First-principles data

Task: estimate the r²SCAN+rVV10 with HSE06 band edges result for Se on As's site in monoclinic SiAs in C2/m (site 4i at 0.04 0 0.32).
Answer: trap level Et − Ev (1+/1−) 1.09 eV and trap depth Ec − Et (1+/1−) 0.43 eV